| Compound | Symmetry | Case | Functional | Result |
|---|---|---|---|---|
| CuNCO | No. 11 | - | r2SCAN+D3(BJ) | lowest optical phonon at the zone centre (negative if imaginary) 56.62 cm⁻¹ |
| ScPtAgIn | F-43m | - | HSE12 | lowest optical phonon at the zone centre (negative if imaginary) 71.33 cm⁻¹ |
| GeS2 | No. 122 | uniaxial strain ε = -1.2% along [110] | r2SCAN | lowest optical phonon at the zone centre (negative if imaginary) 101.6 cm⁻¹ |
| Cs2Al2As2S | No. 12 | external pressure of 6 GPa | PET-OMat-S (machine-learned potential) | lowest optical phonon at the zone centre (negative if imaginary) 56.86 cm⁻¹ |
| GePbCSn | No. 115 | - | r2SCAN | lowest optical phonon at the zone centre (negative if imaginary) 36.16 cm⁻¹ |
| SnGe4C | No. 156 | - | LDA | lowest optical phonon at the zone centre (negative if imaginary) 48.81 cm⁻¹ |
| CaCd2Zn2Se5 | No. 160 | - | PBEsol | lowest optical phonon at the zone centre (negative if imaginary) 11.69 cm⁻¹ |
| MoCo | P4/mmm | -1% biaxial strain in the (001) plane | PBEsol | lowest optical phonon at the zone centre (negative if imaginary) 183.0 cm⁻¹ |
| InGa4P3As2 | R3m | +0.5% uniaxial strain along [11-20] | SevenNet-0+D3(BJ) (machine-learned potential) | lowest optical phonon at the zone centre (negative if imaginary) 38.59 cm⁻¹ |
| CsHgInBr6 | P312 | - | LDA | lowest optical phonon at the zone centre (negative if imaginary) 22.58 cm⁻¹ |
| PbTe | P63/mmc | -1.6% uniaxial strain along [11-20] | GFN1-xTB (tight binding) | lowest optical phonon at the zone centre (negative if imaginary) 57.69 cm⁻¹ |
| Nb2Ni3Co | No. 166 | - | r2SCAN | lowest optical phonon at the zone centre (negative if imaginary) -25.47 cm⁻¹ |
| YNiHgSi2 | I-4m2 | - | HSE06 | lowest optical phonon at the zone centre (negative if imaginary) 82.11 cm⁻¹ |
| 3R-MoSe2 | - | -3% [11-20] uniaxial strain, lateral dimensions fixed | rVV10 | lowest optical phonon at the zone centre (negative if imaginary) 159.0 cm⁻¹ |
| HfWSe2Te2 | No. 187 | with the lattice vectors of VWSe2Te2 | rVV10 | lowest optical phonon at the zone centre (negative if imaginary) 24.38 cm⁻¹ |
| Y2CN2O2 | No. 164 | (0001) plane strained biaxially by -3% | r2SCAN | lowest optical phonon at the zone centre (negative if imaginary) 117.2 cm⁻¹; mean lattice thermal conductivity at 300 K 12.91 W/(m K); lattice thermal conductivity across the c axis at 300 K 15.20 W/(m K); lattice thermal conductivity along the c axis at 300 K 8.336 W/(m K); mean lattice thermal conductivity at 300 K with a single isotope of each element 12.91 W/(m K) |